Calculated properties

tetragonal CaYH4 (101) surface (P4/mmm, tetragonal)
functional: DFT-r2SCAN
work function φ: 2.88 eV

Th2HfO6 (P-3m1), (01-11) surface
functional: DFT-r2SCAN
surface energy: 0.84 J/m2

orthorhombic CaMnTiN3 (Cmcm, orthorhombic)
functional: DFT-r2SCAN
cell volume per atom: 12.4 Å3/atom

orthorhombic InBrF2 (Cmcm, orthorhombic)
functional: r²SCAN+rVV10
ΔE_f: -2.16 eV/atom

cubic Na3Co(CO3)2Cl (Fd-3, cubic)
functional: r²SCAN+U
bulk modulus B_0: 55 GPa

PbNiO3 (R3c), (01-15) surface
functional: DFT-r2SCAN
surface energy: 1.16 J/m2

BaTeO2(SO4) (P21)
functional: DFT-r2SCAN
ΔE_f: -1.95 eV/atom

triclinic CoGaSb2 (P1, triclinic)
functional: r²SCAN+rVV10
crystal density: 7.42 g/cm³
decomposition energy (negative if stable): 104 meV per atom
cohesive energy: 3.48 eV/atom
density of states at the Fermi level: 0.18 per eV per atom

orthorhombic MgRu2Se5 (Pmn2_1, orthorhombic)
functional: r²SCAN+rVV10
ΔE_f: -0.72 eV/atom

tetragonal SrCrN2 (I-42d, tetragonal)
functional: DFT-r2SCAN
cell volume per atom: 14.3 Å3/atom

trigonal HfTaMoSe6 (P3, trigonal)
functional: r²SCAN+rVV10
crystal density: 7.25 g/cm³
decomposition energy (negative if stable): 34 meV per atom
cohesive energy: 5.19 eV/atom
density of states at the Fermi level: 0.16 per eV per atom

rhombohedral BaY2TiO6 (R3, rhombohedral)
functional: DFT-r2SCAN
crystal density: 5.51 g/cm³
decomposition energy (negative if stable): 49 meV per atom
cohesive energy: 6.79 eV/atom